First-principles data

r²SCAN+rVV10 with HSE06 band edges predicts that zircon-type ZrSiO₄(110) deposited on tetragonal Ba₂SnO₄(001) has a valence band offset of the film with respect to the substrate of -1.47 eV and a conduction band offset of the film with respect to the substrate of 0.598 eV.